{"compound": "A-La2O3", "system": "yttrium-vacancy pair (Y_{La}–Va_{O}), charge +2, on the O site with 4 La at 2.37 to 2.45 Å", "method": "r²SCAN", "remark": "such values missed their lab check, which had only other elements", "initial-state La 3d binding-energy shift from the perfect crystal (mean over 3 atoms 3.2 Å from the defect's centre) [eV]": 0.13, "initial-state La 3d binding-energy shift from the perfect crystal (mean over 4 atoms 4.0 Å from the defect's centre) [eV]": 0.30, "initial-state La 3d binding-energy shift from the perfect crystal (mean over 2 atoms 4.7 Å from the defect's centre) [eV]": 0.00, "initial-state La 3d binding-energy shift from the perfect crystal (one atom 4.9 Å from the defect's centre) [eV]": 0.31}